DFT results

[PET-OMat-S (machine-learned potential)] ordered Al2CS0.5Se0.5 in I-4, No. 82: C44 = 93.11 GPa, Poisson's ratio (Hill) = 0.242, polycrystalline longitudinal elastic wave velocity vl = 7.863 km s⁻¹, polycrystalline transverse sound velocity = 4.586 km s⁻¹, Debye characteristic temperature from elastic data = 599.6 K
[PET-MAD-S 1.6 (machine-learned potential)] ordered Na0.5Li0.5TaS2 in P-3m1, No. 164: C44 = 51.03 GPa, Poisson's ratio (Hill) = 0.224, polycrystalline longitudinal elastic wave velocity vl = 4.911 km s⁻¹, polycrystalline transverse sound velocity = 2.928 km s⁻¹, Debye characteristic temperature from elastic data = 377.3 K
[PET-OMAD-S (machine-learned potential)] ordered Hg0.5Mg0.5S in P3m1, No. 156: C44 = 12.63 GPa, Poisson's ratio (Hill) = 0.380, polycrystalline longitudinal elastic wave velocity vl = 3.905 km s⁻¹, polycrystalline transverse sound velocity = 1.716 km s⁻¹, Debye characteristic temperature from elastic data = 200.3 K
[Stillinger-Weber (force field)] ordered Hg0.4Zn0.6S0.2Se0.8 in R3m, No. 160: C44 = 21.64 GPa, Poisson's ratio (Hill) = 0.324, polycrystalline longitudinal elastic wave velocity vl = 3.904 km s⁻¹, polycrystalline transverse sound velocity = 1.994 km s⁻¹, Debye characteristic temperature from elastic data = 229.7 K
[Stillinger-Weber (force field)] ordered Cd0.25Hg0.25Zn0.5Se in P3m1, No. 156: C44 = 21.45 GPa, Poisson's ratio (Hill) = 0.307, polycrystalline longitudinal elastic wave velocity vl = 3.898 km s⁻¹, polycrystalline transverse sound velocity = 2.058 km s⁻¹, Debye characteristic temperature from elastic data = 233.8 K
[GGA-PBEsol] ZnAlSbS in R3m, No. 160: C44 = 25.98 GPa, Poisson's ratio (Hill) = 0.290, polycrystalline longitudinal elastic wave velocity vl = 4.721 km s⁻¹, polycrystalline transverse sound velocity = 2.569 km s⁻¹, Debye characteristic temperature from elastic data = 294.3 K
[r²SCAN] ordered Mg0.75Hg0.25S in P-43m, No. 215: C44 = 29.09 GPa, Poisson's ratio (Hill) = 0.353, polycrystalline longitudinal elastic wave velocity vl = 4.917 km s⁻¹, polycrystalline transverse sound velocity = 2.341 km s⁻¹, Debye characteristic temperature from elastic data = 274.2 K
[PET-OMAD-S (machine-learned potential)] CuSnAsTe in R3m, No. 160: C44 = 17.38 GPa, Poisson's ratio (Hill) = 0.346, polycrystalline longitudinal elastic wave velocity vl = 3.682 km s⁻¹, polycrystalline transverse sound velocity = 1.786 km s⁻¹, Debye characteristic temperature from elastic data = 199.8 K
[PET-OMat-S (machine-learned potential)] PdPt5Fe2 in I4/mmm, No. 139 (remark: not the ground state): C44 = 102.7 GPa, Poisson's ratio (Hill) = 0.321, polycrystalline longitudinal elastic wave velocity vl = 4.248 km s⁻¹, polycrystalline transverse sound velocity = 2.180 km s⁻¹, Debye characteristic temperature from elastic data = 295.8 K
[HISS] HfRhNiSn in F-43m, No. 216: C44 = 64.41 GPa, Poisson's ratio (Hill) = 0.395
[MACE-MPA-0 (machine-learned potential)] VGaO2 in R-3m (remark: doubtful: it relaxed to a cell whose proportions differ from the given one's by over 8%): C44 = 45.53 GPa, Poisson's ratio (Hill) = 0.239, polycrystalline longitudinal elastic wave velocity vl = 5.653 km s⁻¹, polycrystalline transverse sound velocity = 3.309 km s⁻¹, Debye characteristic temperature from elastic data = 469.0 K
[r²SCAN] ilmenite CdSnO3 in R-3: C44 = 35.62 GPa, Poisson's ratio (Hill) = 0.352, polycrystalline longitudinal elastic wave velocity vl = 5.566 km s⁻¹, polycrystalline transverse sound velocity = 2.658 km s⁻¹, Debye characteristic temperature from elastic data = 377.4 K; vs experiment: CdSnO3 (perovskite structure, Pnma): longitudinal speed of sound = 6.33 km/s (polycrystal), transverse speed of sound = 3.38 km/s (polycrystal)
[HSE] Sc3FeRh2 in P4/mmm (remark: doubtful): C44 = 25.37 GPa, Poisson's ratio (Hill) = 0.385, polycrystalline longitudinal elastic wave velocity vl = 4.808 km s⁻¹, polycrystalline transverse sound velocity = 2.081 km s⁻¹, Debye characteristic temperature from elastic data = 272.9 K
[SevenNet-l3i5 (machine-learned potential)] CsIrTe2 in P-3m1, No. 164: C44 = 14.04 GPa, Poisson's ratio (Hill) = 0.306, polycrystalline longitudinal elastic wave velocity vl = 2.946 km s⁻¹, polycrystalline transverse sound velocity = 1.557 km s⁻¹, Debye characteristic temperature from elastic data = 163.0 K
[PET-OMat-S (machine-learned potential)] Zr2FeZn in P4/mmm, No. 123: C44 = 15.05 GPa, Poisson's ratio (Hill) = 0.394, polycrystalline longitudinal elastic wave velocity vl = 4.463 km s⁻¹, polycrystalline transverse sound velocity = 1.864 km s⁻¹, Debye characteristic temperature from elastic data = 242.3 K
[GGA-PBEsol] CrFe4Pt in F-43m, No. 216 (remark: doubtful): C44 = 136.2 GPa, max. atomic spin moment ms = 2.259 Bohr magnetons, Poisson's ratio (Hill) = 0.245, polycrystalline longitudinal elastic wave velocity vl = 5.734 km s⁻¹, polycrystalline transverse sound velocity = 3.332 km s⁻¹, Debye characteristic temperature from elastic data = 484.1 K
[GGA-PBEsol] InBiS2 in R-3m, No. 166: C44 = 37.62 GPa, highest phonon frequency at q = 0 for the cell used in the calculation = 205.2 1/cm, Poisson's ratio (Hill) = 0.270, polycrystalline longitudinal elastic wave velocity vl = 3.328 km s⁻¹, polycrystalline transverse sound velocity = 1.869 km s⁻¹, Debye characteristic temperature from elastic data = 212.2 K
[PET-OMat-S (machine-learned potential)] Ta3NbW2C3 in P3m1: C44 = 103.9 GPa, Poisson's ratio (Hill) = 0.287, polycrystalline longitudinal elastic wave velocity vl = 5.463 km s⁻¹, polycrystalline transverse sound velocity = 2.986 km s⁻¹, Debye characteristic temperature from elastic data = 415.8 K
[SevenNet-l3i5+D3(BJ) (machine-learned potential)] RbGaSbH in P3m1, No. 156: C44 = 15.32 GPa, Poisson's ratio (Hill) = 0.302, polycrystalline longitudinal elastic wave velocity vl = 3.096 km s⁻¹, polycrystalline transverse sound velocity = 1.649 km s⁻¹, Debye characteristic temperature from elastic data = 185.4 K
[GGA-PBEsol] Ca2PdAu in Fm-3m, No. 225: C44 = 29.41 GPa, Poisson's ratio (Hill) = 0.312, polycrystalline longitudinal elastic wave velocity vl = 3.595 km s⁻¹, polycrystalline transverse sound velocity = 1.879 km s⁻¹, Debye characteristic temperature from elastic data = 223.7 K
[PET-OMat-S (machine-learned potential)] ZrTiVN3 in P312, No. 149: C44 = 133.9 GPa, Poisson's ratio (Hill) = 0.267, polycrystalline longitudinal elastic wave velocity vl = 8.341 km s⁻¹, polycrystalline transverse sound velocity = 4.701 km s⁻¹, Debye characteristic temperature from elastic data = 710.2 K
[rVV10] AlZn3GaSe6 in R3m: C44 = 14.67 GPa, Poisson's ratio (Hill) = 0.331
[PET-OMAD-S (machine-learned potential)] Ga4AlBN6 in R3, No. 146: C44 = 109.9 GPa, Poisson's ratio (Hill) = 0.252, Vickers hardness (empirical model) = 18.44 GPa, polycrystalline longitudinal elastic wave velocity vl = 8.216 km s⁻¹, polycrystalline transverse sound velocity = 4.731 km s⁻¹, Debye characteristic temperature from elastic data = 722.0 K
[MACE-MPA-0 (machine-learned potential)] RuNi2Ga3 in P4/mmm, No. 123: C44 = 70.64 GPa, Poisson's ratio (Hill) = 0.343, polycrystalline longitudinal elastic wave velocity vl = 5.152 km s⁻¹, polycrystalline transverse sound velocity = 2.520 km s⁻¹, Debye characteristic temperature from elastic data = 358.7 K